Formula  Symmetry  Theory  Calculated density [g cm⁻³]  avg. NN distance rNN [Å]  Cell parameter a [Å]  Mean distance d_avg of the 4 nearest atoms from the As site [Å]  experiment
Cu3AsS4  P-43m, No. 215  PBEsol  4.768  2.359  5.157  2.505  Cu3AsS4 (enargite, Pmn21): density = 4.5 g/cm³ (specific gravity)